{"formula": "Ir (111)/Sn-terminated CaSnO3 (010) interface", "xc": "r²SCAN+rVV10 with HSE06 band edges", "electron barrier [eV]": 1.85}
{"formula": "Cu on GaSb(110)", "experiment": "Cu on GaSb: Schottky barrier for electrons 0.47 eV (300 K, n-type, highest reported value)", "xc": "r²SCAN with HSE06 band edges", "remark": "this method failed a lab check: a barrier's change between two contacts on one III–V crystal; this method failed a lab check: a barrier's change between two nitrides or other such compounds on Si or Ge", "electron barrier [eV]": 0.347, "hole barrier [eV]": 0.190}